Within LAK on r²SCAN geometries, an O atom (bonded to 1 In, 1 Ga and 1 Zn at 1.83 to 2.05 Å) in InGaZnO4 quenched into the amorphous state at 3 K ps⁻¹ (quenched sample no. 3, free of defects) (remark: such values missed their lab check; a learned potential made the glass) is found to have a C_Q(¹⁷O) of 5.52 MHz. An O atom (bonded to 3 In at 2.12 to 2.26 Å) in In2O3 with an amorphous structure (quenched sample no. 3, free of defects) was studied in HSE06 on r²SCAN geometries (remark: such values missed their lab check; a learned potential made the glass; the sign means little, as η is near 1), where its C_Q(¹⁷O) equals 1.92 MHz. Within HSE06 on r²SCAN geometries, an O atom (bonded to 3 In; 3.88 Å from the defect) at interstitial H (charge -1; as H on metal; nearest metals Zn at 1.6 Å, In at 2.1 Å, In at 3.1 Å, In at 3.6 Å and Zn at 3.6 Å) in amorphous In-Zn oxide (In:Zn = 2:1) (remark: such values missed their lab check; a learned potential made the glass; usually not the lowest form at this charge; the sign means little, as η is near 1) is found to have a C_Q(¹⁷O) of 4.75 MHz. An O atom (bonded to 1 Ga and 2 Zn at 1.81 to 1.91 Å) in In-Ga-Zn oxide (amorphous, 2:1:1 metal atomic ratio) (quenched sample no. 7, free of defects) was studied in DFT (r2SCAN) (remark: such values missed their lab check; a learned potential made the glass), where its C_Q(¹⁷O) equals 4.74 MHz and its electric field gradient asymmetry parameter equals 0.44.